DFT results

CrNaNiO₈P₂ (space group Cm)
functional: r2SCAN+U
formation energy per atom: -2.30 eV per atom